Relaxed structures from a DFT study of a Si dangling bond (backed by three C) near the interface of SiO2 on 4H-SiC(11-20)

They can include metastable forms and reference structures, such as a clean host or a free molecule. Learned potentials proposed many of the starting structures, and made any amorphous part.

A reaction's end (C80H4O57Si106, charge -1, net moment 1 μB), relaxed in HSE06:
247
Lattice="10.6618 0 0 0 10.0772 0 0.455 0.5969 26.1351" pbc="T T T"
C 8.102 2.111 0.545
Si 2.797 0.147 0.644
C 2.825 2.072 0.601
C 6.413 9.519 0.62
Si 8.116 0.204 0.739
Si 4.57 5.184 0.747
C 4.547 7.07 0.671
Si 6.337 7.62 0.686
Si 1.024 2.633 0.792
Si 6.327 2.72 0.795
C 0.933 4.528 0.797
C 6.334 4.59 0.845
Si 9.921 5.349 0.813
C 10.049 7.218 0.755
C 1.076 9.509 0.758
Si 1.174 7.666 0.912
Si 5.446 0.133 2.173
Si 0.13 0.166 2.237
Si 3.695 2.661 2.204
Si 9.02 2.724 2.158
C 7.272 7.102 2.233
C 3.672 9.611 2.206
C 9.014 9.655 2.245
C 0.118 2.05 2.275
C 5.458 2.027 2.273
C 3.682 4.545 2.258
C 9.027 4.614 2.287
Si 1.911 5.158 2.309
Si 7.251 5.222 2.332
Si 3.724 7.711 2.267
Si 9.045 7.768 2.252
C 1.984 7.028 2.389
C 8.132 2.084 3.73
C 6.355 9.612 3.73
Si 2.797 0.163 3.755
Si 8.12 0.192 3.78
C 2.791 2.054 3.752
Si 1.011 2.673 3.809
Si 6.35 2.677 3.798
C 1.015 4.555 3.832
C 6.349 4.567 3.827
Si 4.578 5.197 3.797
Si 9.911 5.21 3.822
C 4.611 7.094 3.786
C 9.914 7.108 3.791
Si 1.031 7.72 3.844
Si 6.375 7.732 3.772
C 1.027 9.605 3.767
Si 0.133 0.15 5.315
Si 5.471 0.164 5.292
C 0.125 2.049 5.334
C 5.46 2.056 5.324
Si 3.684 2.678 5.301
Si 9.015 2.688 5.302
C 3.689 4.567 5.325
C 9.018 4.575 5.34
Si 1.917 5.201 5.348
Si 7.243 5.207 5.346
C 7.255 7.102 5.316
Si 3.7 7.721 5.316
Si 9.03 7.734 5.325
C 3.689 9.61 5.298
C 9.014 9.62 5.307
C 1.926 7.093 5.355
Si 2.796 0.165 6.844
Si 8.122 0.17 6.837
C 2.793 2.058 6.838
C 8.123 2.063 6.843
C 4.586 7.096 6.843
Si 6.357 7.729 6.85
C 6.352 9.613 6.832
Si 1.017 2.681 6.868
Si 6.348 2.682 6.86
C 1.025 4.571 6.876
C 6.353 4.572 6.873
Si 4.581 5.205 6.857
Si 9.913 5.208 6.866
C 9.914 7.101 6.859
Si 1.025 7.729 6.866
C 1.023 9.613 6.853
C 5.456 2.056 8.396
C 10.786 2.062 8.408
Si 3.68 2.681 8.375
Si 9.013 2.686 8.384
C 3.691 4.57 8.392
C 9.024 4.574 8.394
Si 1.918 5.207 8.404
Si 7.25 5.208 8.397
C 1.922 7.101 8.398
C 7.255 7.1 8.38
Si 3.702 7.726 8.375
Si 9.027 7.728 8.386
C 3.686 9.611 8.379
C 9.016 9.617 8.381
Si 5.46 10.232 8.374
Si 10.796 10.246 8.39
C 2.785 2.055 9.904
C 8.118 2.063 9.923
Si 1.013 2.687 9.946
Si 6.343 2.684 9.933
C 1.03 4.574 9.944
C 6.362 4.573 9.934
Si 4.588 5.203 9.921
Si 9.919 5.209 9.917
C 4.593 7.094 9.899
C 9.925 7.102 9.917
Si 1.034 7.73 9.926
Si 6.365 7.729 9.902
C 1.015 9.619 9.929
C 6.349 9.617 9.917
Si 2.79 10.239 9.907
Si 8.124 10.245 9.913
Si 3.667 2.678 11.428
C 7.284 7.104 11.435
Si 3.706 7.713 11.42
Si 9.054 7.737 11.449
C 9.009 9.622 11.45
Si 5.444 10.251 11.447
C 5.442 2.066 11.478
C 10.77 2.078 11.51
Si 9.001 2.689 11.455
C 3.698 4.561 11.458
C 9.036 4.577 11.451
Si 1.933 5.21 11.471
Si 7.26 5.208 11.456
C 1.933 7.102 11.456
C 3.68 9.602 11.453
Si 10.782 10.253 11.464
C 2.732 2.034 12.908
C 4.655 7.036 12.891
Si 6.389 7.741 12.94
C 8.082 2.046 12.99
Si 6.329 2.686 13.027
C 1.083 4.621 13.044
C 6.38 4.57 13.013
Si 4.6 5.16 12.993
Si 9.952 5.232 12.958
C 9.957 7.113 12.995
Si 1.076 7.746 12.998
C 1.002 9.621 13.002
C 6.307 9.629 12.981
Si 2.769 10.231 12.98
Si 8.086 10.224 12.974
Si 1.015 2.723 13.054
Si 3.569 2.596 14.423
Si 8.976 2.733 14.43
Si 3.863 7.686 14.383
C 9.037 4.613 14.468
Si 7.286 5.304 14.485
C 2.08 7.21 14.524
C 7.264 7.163 14.493
Si 9.023 7.704 14.511
C 3.717 9.527 14.479
C 8.99 9.559 14.459
Si 10.698 10.219 14.496
C 5.356 2.044 14.556
C 10.72 2.04 14.585
C 3.726 4.5 14.58
Si 1.995 5.33 14.583
Si 5.446 10.224 14.562
H 8.498 9.936 15.362
H 2.88 2.092 15.627
O 4.761 7.273 15.725
O 6.432 5.013 15.849
O 0.964 5.067 15.814
O 9.701 6.927 15.84
O 3.062 9.481 15.79
O 6.2 9.473 15.821
O 5.478 2.695 15.852
Si 10.019 5.321 15.894
Si 1.787 8.415 15.944
O 0.564 9.47 15.851
O 8.458 2.349 15.958
O 0.336 2.439 15.974
Si 4.991 4.281 15.972
Si 6.295 7.829 15.956
Si 9.691 2.821 16.925
O 9.61 4.438 17.204
O 1.665 7.631 17.344
O 4.365 4.595 17.416
O 6.93 7.507 17.422
O 9.691 2.095 18.334
Si 1.714 7.809 18.941
Si 7.15 8.126 18.912
Si 4.544 4.287 18.979
O 8.589 8.88 18.987
O 3.283 8.065 19.237
O 5.842 9.051 19.157
O 3.982 2.831 19.304
O 0.606 8.922 19.344
O 6.103 4.329 19.37
O 3.727 10.455 19.631
O 1.388 6.487 19.826
Si 9.321 2.136 19.899
O 3.732 5.344 19.863
Si 4.396 9.036 19.869
Si 9.819 9.223 20.004
O 7.773 2.484 20.138
O 7.187 7.078 20.133
Si 3.306 1.758 20.268
O 1.716 1.991 20.28
O 9.677 0.68 20.445
O 10.177 3.217 20.732
Si 6.872 3.709 20.652
Si 2.461 5.721 20.777
Si 0.994 2.994 21.321
O 7.729 4.883 21.333
O 1.753 4.415 21.386
O 9.73 8.438 21.403
O 4.58 8.665 21.428
Si 7.168 6.369 21.585
O 3.735 1.792 21.819
O 5.819 3.243 21.758
O 3.016 6.622 22.005
O 5.652 6.383 22.16
Si 4.398 7.381 22.395
Si 5.014 2.219 22.69
O 8.107 7.028 22.716
O 1.013 2.331 22.802
Si 8.99 8.372 22.831
O 5.919 0.943 23.013
O 7.997 9.596 23.145
O 4.384 7.887 23.92
Si 7.208 0.675 23.954
O 8.094 2.034 23.959
O 4.539 2.92 24.049
O 10.126 8.284 23.982
O 10.045 3.776 24.081
Si 0.863 3.144 24.192
O 2.231 4.023 24.364
O 7.599 4.56 24.468
Si 8.652 3.307 24.791
Si 3.643 3.664 25.152
Si 3.955 8.342 25.403
Si 10.299 8.974 25.43
O 6.489 10.476 25.401
Si 7.768 5.785 25.546
O 7.444 7.402 25.489
O 0.961 9.948 25.549
O 3.87 9.978 25.501
O 9.143 10.106 25.546
O 4.322 5.088 25.558
O 0.77 2.453 25.652
O 9.376 5.639 25.713
O 2.467 7.738 25.723
H 6.015 2.89 25.758
H 1.915 5.524 26.063

A reaction's end (C80H4O57Si106, charge -1, net moment 1 μB), relaxed in HSE06:
247
Lattice="10.6618 0 0 0 10.0772 0 0.455 0.5969 26.1351" pbc="T T T"
C 8.369 2.029 0.501
Si 5.62 2.844 0.514
C 6.44 9.551 0.618
Si 2.779 0.164 0.654
Si 8.189 0.16 0.719
C 2.774 2.063 0.652
H 7.267 2.169 0.665
Si 4.526 5.234 0.73
C 4.54 7.127 0.673
Si 6.347 7.633 0.669
Si 1.012 2.62 0.793
C 0.919 4.517 0.811
C 6.277 4.625 0.823
Si 9.915 5.331 0.818
C 10.057 7.194 0.763
C 1.067 9.501 0.773
Si 1.173 7.663 0.915
Si 5.444 0.182 2.15
Si 0.128 0.162 2.248
Si 3.666 2.679 2.219
Si 9.049 2.713 2.157
C 7.269 7.098 2.23
Si 9.046 7.747 2.249
C 3.668 9.62 2.214
C 0.129 2.044 2.305
C 5.411 2.047 2.265
C 3.656 4.57 2.269
C 9.008 4.604 2.29
Si 1.895 5.159 2.312
Si 7.217 5.199 2.295
Si 3.714 7.729 2.263
C 9.028 9.624 2.257
C 1.981 7.031 2.395
C 8.12 2.079 3.717
Si 6.33 2.681 3.739
C 6.348 9.617 3.723
Si 2.798 0.174 3.76
Si 8.117 0.188 3.756
C 2.772 2.061 3.784
Si 1.006 2.675 3.82
C 1 4.557 3.842
C 6.333 4.57 3.818
Si 4.563 5.201 3.785
Si 9.895 5.201 3.818
C 4.609 7.102 3.786
C 9.914 7.1 3.8
Si 1.031 7.714 3.835
Si 6.375 7.732 3.76
C 1.028 9.602 3.786
Si 0.125 0.165 5.314
Si 5.461 0.17 5.276
C 0.109 2.054 5.346
C 5.462 2.061 5.312
Si 3.683 2.682 5.3
Si 8.999 2.686 5.289
C 3.681 4.572 5.331
C 9.004 4.573 5.343
Si 1.908 5.2 5.345
Si 7.23 5.204 5.329
C 7.248 7.102 5.314
Si 3.698 7.724 5.31
Si 9.017 7.729 5.317
C 3.686 9.612 5.303
C 9.007 9.62 5.306
C 1.921 7.095 5.361
Si 2.794 0.167 6.836
Si 8.12 0.17 6.837
C 2.788 2.061 6.846
C 8.115 2.063 6.843
Si 6.34 2.684 6.845
C 4.582 7.099 6.848
Si 6.355 7.727 6.839
C 6.345 9.614 6.832
Si 1.009 2.683 6.867
C 1.015 4.572 6.882
C 6.346 4.574 6.87
Si 4.573 5.204 6.854
Si 9.902 5.205 6.861
C 9.91 7.103 6.859
Si 1.024 7.725 6.87
C 1.016 9.614 6.858
C 5.451 2.063 8.394
C 10.78 2.064 8.413
Si 3.674 2.684 8.375
Si 9.005 2.688 8.381
C 3.684 4.574 8.396
C 9.014 4.576 8.396
Si 1.91 5.205 8.404
Si 7.24 5.207 8.39
C 1.916 7.101 8.405
C 7.246 7.103 8.381
Si 3.692 7.724 8.373
Si 9.02 7.728 8.384
C 3.68 9.612 8.38
C 9.009 9.617 8.382
Si 5.455 10.245 8.37
Si 10.785 10.248 8.389
C 2.78 2.058 9.907
C 8.112 2.065 9.925
Si 1.006 2.689 9.949
Si 6.337 2.687 9.931
C 1.023 4.577 9.946
C 6.354 4.576 9.934
Si 4.579 5.204 9.923
Si 9.911 5.208 9.918
C 4.588 7.097 9.901
C 9.919 7.104 9.921
Si 1.028 7.73 9.929
Si 6.362 7.728 9.908
C 1.008 9.621 9.933
C 6.341 9.617 9.915
Si 2.786 10.243 9.912
Si 8.117 10.247 9.912
Si 3.662 2.681 11.43
C 7.277 7.106 11.439
Si 3.701 7.714 11.423
C 9.001 9.623 11.45
Si 5.437 10.253 11.446
C 5.438 2.067 11.478
C 10.765 2.081 11.512
Si 8.995 2.692 11.458
C 3.691 4.563 11.461
C 9.028 4.58 11.454
Si 1.925 5.211 11.473
Si 7.252 5.208 11.458
C 1.926 7.105 11.459
Si 9.046 7.736 11.452
C 3.673 9.604 11.452
Si 10.776 10.259 11.468
C 2.727 2.037 12.91
C 4.647 7.038 12.895
Si 6.38 7.742 12.945
C 8.078 2.05 12.994
Si 6.323 2.689 13.029
C 1.076 4.624 13.047
C 6.373 4.573 13.014
Si 4.593 5.161 12.999
Si 9.945 5.233 12.962
C 9.951 7.116 12.997
Si 1.071 7.747 13.005
C 0.994 9.623 13.004
C 6.3 9.633 12.98
Si 2.76 10.234 12.981
Si 8.078 10.23 12.978
Si 1.01 2.725 13.056
Si 3.563 2.6 14.428
Si 8.972 2.735 14.44
Si 3.857 7.688 14.389
C 9.03 4.616 14.472
Si 7.279 5.306 14.489
C 2.074 7.213 14.526
C 7.257 7.167 14.495
Si 9.017 7.706 14.515
C 3.709 9.529 14.477
C 8.983 9.561 14.458
Si 10.692 10.222 14.501
C 5.35 2.047 14.557
C 10.718 2.044 14.587
C 3.719 4.502 14.583
Si 1.989 5.332 14.588
Si 5.439 10.227 14.565
H 8.49 9.937 15.362
H 2.876 2.09 15.63
O 4.756 7.278 15.726
O 6.423 5.016 15.85
O 0.956 5.07 15.815
O 9.695 6.93 15.839
O 3.052 9.488 15.784
O 6.195 9.476 15.818
O 5.474 2.697 15.851
Si 10.012 5.324 15.9
O 0.557 9.469 15.851
O 8.463 2.348 15.968
O 0.339 2.446 15.97
Si 4.983 4.283 15.982
Si 6.291 7.833 15.965
Si 1.782 8.416 15.952
Si 9.699 2.822 16.936
O 9.605 4.44 17.205
O 1.665 7.628 17.344
O 4.353 4.598 17.42
O 6.933 7.513 17.422
O 9.729 2.101 18.342
Si 1.724 7.811 18.946
Si 7.151 8.14 18.916
Si 4.554 4.289 18.988
O 8.596 8.882 18.979
O 5.843 9.073 19.136
O 3.296 8.065 19.221
O 4.018 2.823 19.302
O 6.12 4.349 19.345
O 0.612 8.925 19.335
O 3.71 10.454 19.618
O 1.4 6.49 19.828
Si 9.345 2.144 19.911
O 3.737 5.338 19.874
Si 4.4 9.046 19.861
Si 9.826 9.223 20.002
O 7.796 2.509 20.111
O 7.173 7.1 20.139
Si 3.33 1.762 20.276
O 1.743 2.021 20.285
O 9.681 0.679 20.442
Si 6.887 3.727 20.632
O 10.198 3.212 20.756
Si 2.47 5.729 20.792
Si 1.019 3.002 21.347
O 7.737 4.903 21.315
O 1.756 4.434 21.408
O 9.74 8.43 21.392
O 4.598 8.673 21.413
Si 7.168 6.382 21.591
O 5.827 3.258 21.722
O 3.778 1.777 21.817
O 3.025 6.65 22.003
O 5.657 6.399 22.175
Si 4.406 7.404 22.402
Si 5.044 2.247 22.695
O 8.115 7.032 22.715
O 1.066 2.328 22.816
Si 9.008 8.369 22.829
O 5.972 0.982 23.007
O 8.026 9.601 23.137
O 4.383 7.944 23.913
Si 7.249 0.692 23.956
O 8.175 2.021 23.971
O 4.572 2.978 24.022
O 10.164 8.249 23.961
O 10.125 3.805 24.073
Si 0.944 3.151 24.211
O 2.312 3.983 24.429
O 7.645 4.53 24.477
Si 8.742 3.306 24.788
Si 3.787 3.688 25.248
Si 3.95 8.38 25.401
Si 10.318 8.921 25.42
O 6.51 10.475 25.392
O 4.176 5.282 25.526
O 7.455 7.407 25.483
O 3.854 10.018 25.501
O 9.126 9.999 25.536
Si 7.752 5.772 25.551
O 0.945 9.941 25.57
O 0.777 2.431 25.655
O 9.365 5.637 25.727
O 2.466 7.762 25.723
H 1.907 5.497 26.073
